DFT results

## a-InZnO (In:Zn = 1:1), O atom (bonded to 1 In and 2 Zn at 1.89 to 2.06 Å), no defects, quench #5
r²SCAN with semicore states results
remark: such values missed their lab check; a learned potential made the glass
¹⁷O quadrupole coupling constant (C_Q): -3.21 MHz

## antipolar orthorhombic Pbca HfO2 with a thulium cation fraction of 12.5% and a compensating oxygen-vacancy concentration of 3.12% of O sites, stress-free, Hf28Tm4O62 SQS supercell, one configuration
HSE06 on r²SCAN+rVV10 geometries results
remark: not checked against measurements; 4f levels left out
calculated Eg (counting any defect levels): 5.46 eV